formula; system; theory; remark; result
amorphous indium zinc oxide with an atomic In:Zn ratio of 1:1; O atom (bonded to 1 In and 2 Zn at 1.92 to 2.07 Å), defect-free, quenched sample 7; DFT (r2SCAN); "such values missed their lab check; a learned potential made the glass"; "quadrupole coupling C_Q of ¹⁷O 4.35 MHz; field-gradient asymmetry η 0.38"
amorphous indium gallium oxide with an atomic In:Ga ratio of 1:2; O atom (bonded to 3 In at 2.05 to 2.15 Å), defect-free, quenched sample 8; HSE06 on r2SCAN geometries; "such values missed their lab check; a learned potential made the glass"; quadrupole coupling C_Q of ¹⁷O 6.21 MHz
amorphous Ga-Zn oxide (Ga:Zn = 1:5); "O atom (bonded to 4 Zn; 3.07 Å from the defect) at interstitial H (charge -1; as H on metal; nearest metals Zn at 1.7 Å, Zn at 1.8 Å, Zn at 2.8 Å, Zn at 3.3 Å and Zn at 3.4 Å)"; LAK on r2SCAN geometries; "such values missed their lab check; a learned potential made the glass; usually not the lowest form at this charge"; quadrupole coupling C_Q of ¹⁷O 2.18 MHz
amorphous indium zinc oxide with an atomic In:Zn ratio of 1:5; "O atom (bonded to 4 Zn; 3.81 Å from the defect) at an O vacancy holding two H (charge 0; as two H on metals; the missing O was bonded to 2 In and 2 Zn; nearest metals Zn at 1.9 Å, In at 2.2 Å, In at 2.5 Å, Zn at 2.7 Å and Zn at 3.6 Å)"; LAK on r2SCAN geometries; "such values missed their lab check; a learned potential made the glass"; quadrupole coupling C_Q of ¹⁷O 2.51 MHz
amorphous 1:4:1 indium-gallium-zinc oxide; "O atom (bonded to 2 Ga and 1 Zn; 2.50 Å from the defect) at interstitial H (charge +1; as a hydroxyl; nearest metals Ga at 2.3 Å, In at 2.8 Å, Ga at 3.0 Å, Zn at 3.1 Å and Ga at 3.2 Å)"; HSE06 on r2SCAN geometries; "such values missed their lab check; a learned potential made the glass; includes a lasting rearrangement of the glass"; quadrupole coupling C_Q of ¹⁷O 6.14 MHz
amorphous indium zinc oxide with an atomic In:Zn ratio of 2:1; "O atom (bonded to 2 In and 1 Zn; 3.98 Å from the defect) at interstitial H (charge -1; as a hydroxyl; nearest metals In at 2.4 Å, In at 2.7 Å, In at 2.7 Å, In at 3.3 Å and In at 3.4 Å)"; HSE06 on r2SCAN geometries; "such values missed their lab check; a learned potential made the glass; it may ionize in a larger cell; metals trap two of the electrons, and in HSE06 such forms are almost never as stable as charge +1"; quadrupole coupling C_Q of ¹⁷O 4.90 MHz
amorphous 10:1:1 indium-gallium-zinc oxide; "O atom (of a hydroxyl; neighbours Ga at 1.94 Å (which has 5 O), In at 2.31 Å (4 O), In at 2.52 Å (6 O); H at 0.992 Å; 0.99 Å from the defect) at interstitial H (charge -1; as a hydroxyl; nearest metals Ga at 2.5 Å, In at 2.7 Å, In at 2.9 Å, In at 2.9 Å and In at 2.9 Å)"; DFT (r2SCAN); "such values missed their lab check; a learned potential made the glass; metals trap two of the electrons, and in HSE06 such forms are almost never as stable as charge +1"; "quadrupole coupling C_Q of ¹⁷O -4.86 MHz; field-gradient asymmetry η 0.67"
amorphous 1:3:6 indium-gallium-zinc oxide; "O atom (bonded to 1 Ga and 2 Zn; 2.76 Å from the defect) at interstitial H (charge -1; as H on metal; nearest metals Zn at 1.7 Å, Ga at 1.9 Å, Ga at 2.8 Å, In at 2.8 Å and Zn at 2.9 Å)"; HSE06 on r2SCAN geometries; "such values missed their lab check; a learned potential made the glass; usually not the lowest form at this charge"; quadrupole coupling C_Q of ¹⁷O -3.82 MHz
Ga2O3 in the amorphous state; "O atom (bonded to 3 Ga; 2.69 Å from the defect) (the higher in coupling of 2 such) at an O vacancy holding one H (charge +1; as H on metal; the missing O was bonded to 3 Ga; nearest metals Ga at 2.0 Å, Ga at 2.0 Å, Ga at 2.2 Å, Ga at 3.1 Å and Ga at 3.3 Å)"; DFT (r2SCAN); "such values missed their lab check; a learned potential made the glass"; "quadrupole coupling C_Q of ¹⁷O 6.26 MHz; field-gradient asymmetry η 0.49"
amorphous 4:1:1 indium-gallium-zinc oxide; "O atom (bonded to 2 In, 1 Ga and 1 Zn; 2.92 Å from the defect) at interstitial H (charge -1; as a hydroxyl; nearest metals Zn at 2.4 Å, In at 2.5 Å, Zn at 2.7 Å, In at 2.8 Å and In at 3.0 Å)"; LAK on r2SCAN geometries; "such values missed their lab check; a learned potential made the glass; it may ionize in a larger cell; metals trap two of the electrons, and in HSE06 such forms are almost never as stable as charge +1"; quadrupole coupling C_Q of ¹⁷O -2.28 MHz
amorphous 5:1:3 indium-gallium-zinc oxide; "O atom (bonded to 3 In and 1 Zn; 3.78 Å from the defect) at an O vacancy with one H 3.7 Å away (charge +1; as H on metal; the missing O was bonded to 3 In and 1 Zn; the metals nearest to the vacant site are Zn at 1.6 Å, In at 2.1 Å, In at 2.6 Å, Zn at 3.0 Å and In at 3.0 Å)"; LAK on r2SCAN geometries; "such values missed their lab check; a learned potential made the glass"; quadrupole coupling C_Q of ¹⁷O -1.16 MHz
low-density amorphous InGaZnO4 (5.53 g/cm³); "O atom (bonded to 1 In, 2 Ga and 1 Zn; 3.01 Å from the defect) at interstitial H (charge -1; as H on metal; nearest metals Ga at 1.5 Å, Ga at 2.7 Å, Ga at 2.8 Å, Ga at 3.2 Å and Zn at 3.3 Å)"; DFT (r2SCAN); "such values missed their lab check; a learned potential made the glass; usually not the lowest form at this charge; includes a lasting rearrangement of the glass"; "quadrupole coupling C_Q of ¹⁷O 2.23 MHz; field-gradient asymmetry η 0.79"
amorphous In-Ga-Zn oxide (In:Ga:Zn = 2:1:3); "O atom (bonded to 3 In and 1 Zn; 3.31 Å from the defect) at an O vacancy holding one H (charge -1; as H on metal; the missing O was bonded to 1 In and 2 Zn; nearest metals Zn at 1.2 Å, In at 1.8 Å, Zn at 2.0 Å, Zn at 3.2 Å and Zn at 3.3 Å)"; DFT (r2SCAN); "such values missed their lab check; a learned potential made the glass; it may ionize in a larger cell; metals trap two of the electrons, and in HSE06 such forms are almost never as stable as charge +1"; "quadrupole coupling C_Q of ¹⁷O -3.63 MHz; field-gradient asymmetry η 0.28"
amorphous indium gallium oxide with an atomic In:Ga ratio of 1:5; "O atom (bonded to 1 In and 2 Ga; 3.82 Å from the defect) at interstitial H (charge -1; as a hydroxyl; nearest metals Ga at 2.5 Å, Ga at 2.5 Å, Ga at 2.6 Å, Ga at 2.6 Å and Ga at 2.9 Å)"; LAK on r2SCAN geometries; "such values missed their lab check; a learned potential made the glass; metals trap two of the electrons, and in HSE06 such forms are almost never as stable as charge +1; includes a lasting rearrangement of the glass"; quadrupole coupling C_Q of ¹⁷O 5.73 MHz
amorphous gallium zinc oxide with an atomic Ga:Zn ratio of 1:1; "O atom (bonded to 2 Ga and 1 Zn; 3.08 Å from the defect) at an O vacancy (charge 0; the missing O was bonded to 2 Ga and 1 Zn; nearest metals Ga at 1.5 Å, Ga at 1.7 Å, Zn at 2.5 Å, Ga at 3.5 Å and Ga at 3.8 Å)"; HSE06 on r2SCAN geometries; "such values missed their lab check; a learned potential made the glass"; quadrupole coupling C_Q of ¹⁷O 5.00 MHz
amorphous indium zinc oxide with an atomic In:Zn ratio of 1:2; O atom (bonded to 2 In and 2 Zn at 1.85 to 2.18 Å), defect-free, quenched sample 7; DFT (r2SCAN); "such values missed their lab check; a learned potential made the glass"; "quadrupole coupling C_Q of ¹⁷O -2.16 MHz; field-gradient asymmetry η 0.53"
amorphous 3:2:1 indium-gallium-zinc oxide; O atom (bonded to 1 In, 1 Ga and 2 Zn at 1.86 to 2.44 Å), defect-free, quenched sample 7; DFT (r2SCAN); "such values missed their lab check; a learned potential made the glass"; "quadrupole coupling C_Q of ¹⁷O -1.63 MHz; field-gradient asymmetry η 0.16"
amorphous 1:2:1 indium-gallium-zinc oxide; "O atom (neighbours Ga at 1.80 Å (which has 4 O), Zn at 1.96 Å (4 O), In at 2.13 Å (5 O); 3.04 Å from the defect) at interstitial H (charge -1; as H on metal; nearest metals In at 1.7 Å, Ga at 2.5 Å, Ga at 3.1 Å, Ga at 3.1 Å and In at 3.2 Å)"; HSE06 on r2SCAN geometries; "such values missed their lab check; a learned potential made the glass; usually not the lowest form at this charge"; "quadrupole coupling C_Q of ¹⁷O -4.22 MHz; field-gradient asymmetry η 0.73"
amorphous indium zinc oxide with an atomic In:Zn ratio of 5:1; O atom (bonded to 3 In and 1 Zn at 2.12 to 2.32 Å), defect-free, quenched sample 7; HSE06 on r2SCAN geometries; "such values missed their lab check; a learned potential made the glass"; quadrupole coupling C_Q of ¹⁷O 3.91 MHz
amorphous indium gallium oxide with an atomic In:Ga ratio of 1:1; "O atom (bonded to 3 In and 1 Ga; 2.46 Å from the defect) at an O vacancy (charge 0; the missing O was bonded to 3 In and 1 Ga; nearest metals Ga at 1.6 Å, In at 2.1 Å, In at 2.3 Å, In at 2.6 Å and In at 3.2 Å)"; HSE06 on r2SCAN geometries; "such values missed their lab check; a learned potential made the glass"; quadrupole coupling C_Q of ¹⁷O 4.03 MHz
amorphous gallium zinc oxide with an atomic Ga:Zn ratio of 1:2; "O atom (bonded to 4 Zn; 3.88 Å from the defect) at interstitial H (charge +1; as a hydroxyl; nearest metals Zn at 2.3 Å, Zn at 2.4 Å, Ga at 2.6 Å, Zn at 2.7 Å and Zn at 3.1 Å)"; HSE06 on r2SCAN geometries; "such values missed their lab check; a learned potential made the glass; includes a lasting rearrangement of the glass"; quadrupole coupling C_Q of ¹⁷O -2.75 MHz
amorphous In-Ga-Zn oxide (In:Ga:Zn = 2:3:1); O atom (bonded to 2 In and 1 Ga at 1.83 to 2.17 Å), defect-free, quenched sample 7; DFT (r2SCAN); "such values missed their lab check; a learned potential made the glass"; "quadrupole coupling C_Q of ¹⁷O 5.37 MHz; field-gradient asymmetry η 0.56"
amorphous In2O3; "O atom (neighbours In at 2.16 Å (which has 6 O), In at 2.19 Å (6 O), In at 2.19 Å (4 O), In at 2.35 Å (6 O); 2.59 Å from the defect) at interstitial H (charge -1; as H on metal; nearest metals In at 1.9 Å, In at 2.7 Å, In at 2.9 Å, In at 3.1 Å and In at 3.2 Å)"; LAK on r2SCAN geometries; "such values missed their lab check; a learned potential made the glass; usually not the lowest form at this charge; the sign means little, as η is near 1"; "quadrupole coupling C_Q of ¹⁷O 0.91 MHz; field-gradient asymmetry η 0.97"
amorphous gallium zinc oxide with an atomic Ga:Zn ratio of 2:1; O atom (bonded to 2 Ga and 1 Zn at 1.83 to 1.97 Å) (the lower in coupling of 2 such), defect-free, quenched sample 4; HSE06 on r2SCAN geometries; "such values missed their lab check; a learned potential made the glass"; quadrupole coupling C_Q of ¹⁷O 4.85 MHz
amorphous gallium zinc oxide with an atomic Ga:Zn ratio of 5:1; "O atom (bonded to 2 Ga and 1 Zn; 3.53 Å from the defect) at an O vacancy (charge +2; the missing O was bonded to 3 Ga; nearest metals Ga at 1.8 Å, Ga at 1.9 Å, Ga at 2.6 Å, Ga at 3.2 Å and Ga at 3.3 Å)"; HSE06 on r2SCAN geometries; "such values missed their lab check; a learned potential made the glass; includes a lasting rearrangement of the glass"; quadrupole coupling C_Q of ¹⁷O 6.27 MHz
amorphous indium gallium oxide with an atomic In:Ga ratio of 2:1; "O atom (bonded to 3 In; 2.92 Å from the defect) at an O vacancy holding one H (charge +1; as H on metal; the missing O was bonded to 2 In and 1 Ga; nearest metals Ga at 2.0 Å, In at 2.1 Å, In at 2.2 Å, In at 3.4 Å and In at 3.6 Å)"; DFT (r2SCAN); "such values missed their lab check; a learned potential made the glass; includes a lasting rearrangement of the glass"; "quadrupole coupling C_Q of ¹⁷O 5.63 MHz; field-gradient asymmetry η 0.26"
amorphous 2:1:2 indium-gallium-zinc oxide; "O atom (bonded to 1 In, 1 Ga and 2 Zn; 2.97 Å from the defect) at an O vacancy holding two H (charge 0; as two H on metals; the missing O was bonded to 2 In and 1 Zn; nearest metals Zn at 2.0 Å, In at 2.1 Å, Zn at 2.9 Å, In at 3.1 Å and Zn at 3.4 Å)"; HSE06 on r2SCAN geometries; "such values missed their lab check; a learned potential made the glass; includes a lasting rearrangement of the glass; the sign means little, as η is near 1"; quadrupole coupling C_Q of ¹⁷O 1.80 MHz
amorphous indium gallium oxide with an atomic In:Ga ratio of 3:1; O atom (bonded to 3 In and 1 Ga at 1.89 to 2.41 Å), defect-free, quenched sample 8; HSE06 on r2SCAN geometries; "such values missed their lab check; a learned potential made the glass"; quadrupole coupling C_Q of ¹⁷O -2.42 MHz